Computed values

LaNdCu2O2S2 (P4mm) was studied in r2SCAN, where its splitting of the top two valence bands equals 0.00 eV.
lithium oxide (LiO2) (Pbca) was studied in r2SCAN, where its splitting of the top two valence bands equals 0.24 eV.
PbHg2TeO6 (R-3) was studied in r2SCAN, where its splitting of the top two valence bands equals 0.80 eV.
titanium tin oxide (Ti7Sn3O20) (Cmmm) was studied in r2SCAN, where its splitting of the top two valence bands equals 0.05 eV.
Within r2SCAN, Mg2CoH5 (P4/nmm) is found to have a splitting of the top two valence bands of 1.60 eV.
Within r2SCAN, strontium fluorapatite (Sr5(PO4)3F) is found to have a splitting of the top two valence bands of 0.00 eV.
Within r2SCAN, strontium molybdenum nitride (Sr5Mo2N7) (P-1) is found to have a splitting of the top two valence bands of 1.19 eV.
Within r²SCAN+rVV10, C6H3ONCl4 (P-1) is found to have a splitting of the top two valence bands of 0.41 eV.
sodium thallium chloride (NaTl5Cl6) (C2/m) was studied in r²SCAN+rVV10, where its splitting of the top two valence bands equals 0.20 eV.
(NH4)2S2O5 (Pnma) was studied in r²SCAN+rVV10, where its splitting of the top two valence bands equals 0.00 eV.
Within r²SCAN+rVV10, Ca4P2Te (I-42d) is found to have a splitting of the top two valence bands of 0.00 eV.
Within r2SCAN, Rb2Zn(N3)4 (Pca2_1) is found to have a splitting of the top two valence bands of 0.00 eV.